DFT results

formula & system & theory & d$_{min}$(O_ads-Ni_surf) [Å] & d$_{min}$(C_ads-Ni_surf) [Å] & largest adsorption-induced change in C-O bond length [Å] & largest adsorption-induced change in C-C bond length [Å] & largest adsorption-induced change in C-H bond length [Å] \\
\hline
clean Ni(100) surface with adsorbed CH3CO2H & molecularly adsorbed at 1.04 per nm² & r2SCAN+rVV10 & 1.93 & 1.96 & 0.146 & 0.018 & 0.005 \\